[PBEsol on HSE06 geometries] baddeleyite-type hafnium dioxide, Ba_Hf–W_Hf pair, charge -2, spin 1, about C1 symmetry, nucleus: Hf with 7 O at 1.93 to 2.48 Å, 3.53 Å from the atom with the most spin (remark: hardly checked against measurements for such a metal; the isotropic part lacks core polarization): isotropic component of the ¹⁷⁷Hf hyperfine tensor = 6.51 MHz, axial part (A∥ − A_iso)/2 of the ¹⁷⁷Hf hyperfine tensor = 0.57 MHz